Calculated properties

Formula & Symmetry & Case & Method & Remark & Result \\
\hline
TiRh$_3$ & - & (111) surface slab, approximately 13 Å thick, with Ir on the outermost Rh sites & r2SCAN-L & - & D(E) averaged from about 0.2 eV below to about 0.2 eV above E$_F$ 0.995 states/eV per atom \\
HfTa$_3$Mn$_8$ & P3m1 & - & AM05 & doubtful: it includes the strain energy of another functional's geometry & ΔH$_f$ -0.17 eV atom⁻¹ \\
Cu$_7$Zn & Fm$\bar{3}$m & Au$_{\mathrm{Zn}}$, 1 of 4 replaced & PET-OMat-S (machine-learned potential) & - & ΔE$_{sub}$ 0.26 eV \\
Pb$_3$SnS$_4$ & Amm2 & neutral S$_{\mathrm{Pb}}$ (site 1 of 2), supercell size: 24 atoms, reference: pure elements & MACE-MPA-0 (machine-learned potential) & doubtful: it includes the strain energy of another functional's geometry & defect formation enthalpy ΔH$_f$ 2.16 eV \\
PdAu$_2$Cu$_2$Zn$_2$ & C2/m & Hg$_{\mathrm{Zn}}$, 1 of 8 replaced & BEEF-vdW & - & D(E) averaged from about 0.4 eV below to about 0.4 eV above E$_F$ 0.301 states/eV per atom \\
Mg$_6$ZnIn$_2$ & P$\bar{6}$2m & - & DFT (r2SCAN) & - & a-axis lattice constant 8.099 Å; cell parameter along the c axis 3.397 Å; crystallographic density D$_x$ 3.794 g/cm³; mean nearest-neighbour distance 2.881 Å; minimum interatomic distance 2.757 Å \\
Cd$_4$HgSeTe$_4$ & Imm2 & - & DFT-PBEsol & - & ΔH$_f$ -0.35 eV atom⁻¹ \\
Pb$_5$S$_2$SeTe$_2$ & Imm2 & - & DFT (r2SCAN) & - & theoretical largest energy gap near the Fermi level 0.658 eV; theoretical E$_{gap}$ (HOMO-LUMO) 0.658 eV \\
Al$_2$GeO$_5$ (001) surface & Cmcm & film thickness 14.2 Å & hybrid DFT (HSE06) & - & mean nearest-neighbour distance 1.807 Å; film thickness (nucleus to nucleus) 12.46 Å; minimum interatomic distance 1.711 Å \\
Zr$_2$NiCu (010) surface & P2$_1$/m & film thickness 8.3 Å & mBEEF & - & theoretical E$_{gap}$ 0.00 eV \\
Pt2Pd3 & I4/mmm & neutral Pd vacancy (next to 8 Pd and 4 Pt), 25-atom cell, Pd-rich & DFT-PBEsol & - & defect formation enthalpy ΔH$_f$ 1.39 eV \\
CdZn5S5Se & Cm & neutral S vacancy (site 2 of 5), 36-atom cell, from the pure elements & DFT (r2SCAN) & - & defect formation enthalpy ΔH$_f$ 3.90 eV \\
CaAs$_2$ (001) surface & Pnma & film thickness 5.2 Å & DFT (r2SCAN) & - & mean nearest-neighbour distance 2.646 Å; film thickness (nucleus to nucleus) 3.718 Å; minimum interatomic distance 2.484 Å \\
Rh$_2$Ni & P$\bar{3}$m1 & - & MACE-MPA-0 (machine-learned potential) & - & arithmetic mean of the Voigt and Reuss shear moduli 122.6 GPa; aggregate Young's modulus Y (VRH) 316.2 GPa; second-order elastic constant C$_{11}$ 442.4 GPa; second-order elastic constant C$_{12}$ 175.6 GPa; second-order elastic constant C$_{13}$ 145.8 GPa; second-order elastic constant C$_{33}$ 437.2 GPa \\
hexagonal WSi2 & P6222 & Fe substituting for W, 1 in 9 & DFT (LDA) & doubtful: the moment doesn't fit the electron count, so bands are partly filled on this k-mesh & theoretical E$_{gap}$ (HOMO-LUMO) 0.000 eV \\
In$_2$GaAs$_3$ (110) surface & C222$_1$ & film thickness 17.0 Å & r2SCAN-L & - & ionization potential 4.74 eV \\